TiNbMo2 (Imm2), (010) surface, 4.4 Å film by r2SCAN+rVV10 (remark: doubtful: it includes the strain energy of another functional's geometry) → surface formation energy 2.81 J/m^2
rhombohedral Si2CGe (#160), (11-20) surface plane, 3.5 Å thick layer by revPBE (remark: doubtful: it includes the strain energy of another functional's geometry) → surface formation energy 0.38 J/m^2
monoclinic Ta3GeSi5 (#5), (001) surface plane, 19.9 Å thick layer by DFT-PBE → surface formation energy 2.35 J/m^2
ZrNb3C2N2 (P3m1), (11-20) surface, 6.1 Å film by DFT-r2SCAN (remark: doubtful: it includes the strain energy of another functional's geometry) → surface formation energy 2.96 J/m^2
tetragonal copper(II) oxide (CuO) (#131), (101) surface plane, 5.1 Å thick layer by PW91 (remark: doubtful: it includes the strain energy of another functional's geometry) → surface formation energy 0.71 J/m^2
Al2PAs (R3m), (11-20) surface, 7.9 Å film by SCAN (remark: doubtful: it includes the strain energy of another functional's geometry) → surface formation energy 0.94 J/m^2
trigonal copper indium ditelluride (CuInTe2) (#156), (11-20) surface plane, 6.6 Å thick layer by PET-MAD-S 1.6 (machine-learned potential) → surface formation energy 0.31 J/m^2
epsilon-iron monosilicide, (001) surface plane, 11.1 Å thick layer by SevenNet-l3i5 (machine-learned potential) → surface formation energy 1.80 J/m^2
monoclinic SnSi3CGe3 (#8), (010) surface plane, 3.8 Å thick layer by PET-MAD-S 1.6 (machine-learned potential) → surface formation energy 0.97 J/m^2
alpha-thallium metal, (0001) surface plane, 11.1 Å thick layer by CHGNet 0.3.0 (machine-learned potential) → surface formation energy 0.18 J/m^2; vs experiment: Tl (phase not stated): mean surface energy 0.56 J/m² (553 K)
orthorhombic HfPtGe2 (#31), (100) surface plane, 3.8 Å thick layer by SevenNet-l3i5 (machine-learned potential) → surface formation energy 1.12 J/m^2
greenockite (cadmium(II) sulfide), (10-10) surface plane, 14.3 Å thick layer by DFT-PBE (remark: doubtful: it includes the strain energy of another functional's geometry) → surface formation energy 0.32 J/m^2